First-principles data

Compound	System	Theory	Remark	Mean phonon-defect scattering rate from the force-constant change alone (2 THz) [ns⁻¹]	Mean phonon-defect scattering rate from the force-constant change alone (3 THz) [ns⁻¹]	Mean phonon-defect scattering rate from the force-constant change alone (4 THz) [ns⁻¹]	Mean phonon-defect scattering rate from the force-constant change alone (6 THz) [ns⁻¹]	Mean phonon-defect scattering rate from the force-constant change alone (8 THz) [ns⁻¹]	Mean phonon-defect scattering rate from the force-constant change alone (12 THz) [ns⁻¹]
zinc blende silicon carbide	W_C, 1E20 defects/cm3 of charge +2, W relaxes away from the ideal site, phonon scattering by carriers not included	HSE06 (partly with r2SCAN force constants) + T-matrix and Boltzmann transport	the same calculation in r2SCAN missed its lab check on dopants that give free carriers; the defect's scattering is probably a little low; from a small supercell, whose images affect the defect strongly	0.29	1.7	7.1	140	190	130